DFT results

compound; symmetry; system; functional; calculated bandgap [eV]
HfV4W; F-43m; -; DFT-HSE06; 0.00
Ge2AlTaO6; R-3m; -; DFT-PBEsol; 2.23
Y2FeZnC; P4/mmm; [110] axis strained by +3.6%, remaining dimensions unchanged; HSE12s; 0.00
Y2CN2O2; P6_3/mmc; under uniaxial strain of +2.25% in the [0001] direction; rev-vdW-DF2; 3.85
NbRh3In2; P4/mmm; -; LAK; 0.00
WRu2Zn; Fm-3m; P = 2.5 GPa; vdW-DF3-opt1; 0.00
Ta4Nb3W; P4/mmm; -; DFT-r2SCAN; 0.00
ordered Ba0.75Ca0.25O; Cmmm; -; DFT-HSE06; 3.19
SrO2; Cmcm; +0.75% uniaxial strain along [001]; GW (G0W0 from HSE06); 5.76
scandium tantalate; C2/c; (001) plane strained biaxially by -1.2%; r2SCAN+D3(BJ); 4.30
YPt2Ge2; I4/mmm; -; DFT-HSE06; 0.00
CsSiTe3; P-1; -; BLYP; 1.19